DFT results

* cubic scandium dodecaboride, -0.75% (110) biaxial strain: LAK strain energy per atom 1.794 meV per atom, average in-plane stress (tensile positive) -4.508 GPa
* tetragonal C1 N1 Ta2 (P4/nmm, tetragonal), +3% (100) biaxial strain: WC V/N 11.2 Å^3/atom
* monoclinic Al1 As3 Ga5 P3 (Cm, monoclinic), -1% strain applied along the [100] axis: PET-OMat-S (machine-learned potential) strain energy per atom 0.577 meV per atom, σ (uniaxial, tension positive) -0.820 GPa
* hexagonal Fe3 Sn1 (P63/mmc, hexagonal), AFM, alternating (0001) planes: LDA (remark: doubtful: it includes the strain energy of another functional's geometry) ΔE relative to the FM-initialized calculation 147.9 meV per Fe atom
* monoclinic Ge2 Ni3 Pt1 Si2 (Pm, monoclinic), +1% (100) biaxial strain: PET-OMat-S (machine-learned potential) V/N 13.8 Å^3/atom
* trigonal ordered Ga0.25Al0.75N (P3m1, trigonal): LDA (remark: doubtful: it includes the strain energy of another functional's geometry) enthalpy of formation -1.69 eV per atom
* inverse perovskite Ti3AlN, +3% strain applied along the [110] axis: r2SCAN σ (uniaxial, tension positive) 2.270 GPa
* InAlPSb (Pmm2), +1.2% uniaxial strain along [001]: HSE06@PBE calculated minimum direct band gap 0.818 eV
* orthorhombic C1 O8 Si3 (Fmm2, orthorhombic): PBEsol (remark: doubtful) orientationally averaged effective hole mass (harmonic average) 1.450 m0
* Si7Ge3Sn4 (R3m), at 4.5 GPa: PBE mean density of states in a window of roughly ±0.4 eV centred on E_F 0.130 states/eV per atom
* monoclinic Ga3 N1 P2 (Cc, monoclinic): PBE V/N 17.3 Å^3/atom
* Sc2 Se1 Te2, two-dimensional crystal, +1% in-plane uniaxial strain perpendicular to the shortest lattice vector: PET-MAD-S 1.6 (machine-learned potential) strain energy per atom 0.634 meV per atom, uniaxial membrane stress (negative in compression) 0.710 N/m
* trigonal B2 N1 P1 (P3m1, trigonal), +1% (11-20) biaxial strain: r2SCAN calculated band gap 0.59 eV
* trigonal Ag2 H8 Sn1 Zn1 (P3m1, trigonal): r2SCAN enthalpy of formation 0.48 eV per atom
* orthorhombic ordered Cs0.5K0.5Cl (Cmcm, orthorhombic), lattice parameters set to CsAgCl2 values: PBEsol average nearest-neighbor distance 2.886 Å, average of the 5 shortest interatomic distances from the K site 2.808 Å
* Ca3Mn2O5 (Immm): PBE+U cell parameter a 3.284 Å, lattice parameter b 3.949 Å, unit-cell edge length c 20.40 Å
* Ca1 Cl4 Zn1, two-dimensional crystal, biaxial in-plane strain ε = +3%: PET-OMat-S (machine-learned potential) strain energy per atom 8.958 meV per atom, average in-plane stress σ_2D (+ tensile, − compressive) 1.052 N/m
* ErMn6Ag6 (C2/m): PBE (remark: 4f levels left out) calculated k-mesh bandgap (can be wider than the actual bandgap, values under 0.1 eV given as 0) 0.00 eV
* tetragonal Cs2 F1 I1 (P4/mbm, tetragonal): SevenNet-0 (machine-learned potential) elastic stiffness coefficient c44 2.05 GPa, Poisson's ratio from the Hill-averaged bulk and shear moduli 0.334
* SrFe2GeO6 (P4/mmm), at 2 GPa: PBEsol cell parameter a 3.733 Å, unit-cell edge length c 7.432 Å, ρ 5.898 g/cm3, average nearest-neighbor distance 2.008 Å, average of the 6 shortest interatomic distances from the Fe site 1.864 Å
* cubic Ba2 O6 Pb1 Sn1 (Fm-3m, cubic), +1.6% (110) biaxial strain: PBEsol strain energy per atom 5.734 meV per atom, average in-plane stress (tensile positive) 3.937 GPa
* S1 Se2 Te3 V3, two-dimensional crystal: rev-vdW-DF2 calculated band gap 0.00 eV
* monoclinic Al4 Ba1 Ge4 Lu1 (P2/m, monoclinic): SevenNet-0 (machine-learned potential) polycrystalline shear modulus in the Voigt-Reuss-Hill approximation 14.35 GPa, Hill Young's modulus E_H 39.68 GPa
* CaPbPt6O8 (Pm-3): MACE-MPA-0 (machine-learned potential) (remark: without LO-TO splitting) highest-frequency Γ mode without LO–TO splitting 497 cm-1